monoclinic Zn3AgF8 in Cm was studied in r²SCAN, where its ∂Eg/∂p equals -21.6 meV/GPa, its theoretical slope of the minimum direct gap vs. ln(V/V0) equals 1.42 eV, its normalized volume derivative of the magnetic moment, (V/M)(dM/dV) equals -0.05 and its bulk modulus (K) equals 43.6 GPa.
triclinic NiCO5 in P1 was studied in r2SCAN+U+rVV10, where its ∂Eg/∂p equals -8.4 meV/GPa, its theoretical ∂Eg/∂(ln V) equals 0.22 eV, its theoretical slope of the minimum direct gap vs. ln(V/V0) equals -0.12 eV, its normalized volume derivative of the magnetic moment, (V/M)(dM/dV) equals 0.14 and its bulk modulus (K) equals 26.7 GPa.